DFT results

Nb5Te4 [I4/m], As substituting for Nb (7-fold site), 1 in 15 / DFT-PBEsol / substitution energy: 1.06 eV